| formula | space group | method | remark | mean Fermi velocity ⟨vF⟩ [10⁵ m/s] |
|---|---|---|---|---|
| trigonal AgInS2 | P3m1 | DFT-LDA | doubtful | 2.407 |
| InGaS2 | P4/mmm | DFT-LDA | doubtful | 8.544 |